Calculated properties

1. BeMg4SSe4 [R3m]: DFT-PBEsol (remark: without LO-TO splitting) maximum zone-center phonon frequency (no LO-TO splitting) 523 cm-1
2. L21 AlFe2Ta, +2.4% equibiaxial strain in (110): DFT-PBEsol (remark: without LO-TO splitting) maximum zone-center phonon frequency (no LO-TO splitting) 348 cm-1
3. Y2La2O4TeSe [Amm2], +1% equibiaxial strain in (001): DFT-r2SCAN (remark: without LO-TO splitting) maximum zone-center phonon frequency (no LO-TO splitting) 565 cm-1
4. RaAuOF [P4/nmm]: DFT (LDA) (remark: without LO-TO splitting) maximum zone-center phonon frequency (no LO-TO splitting) 352 cm-1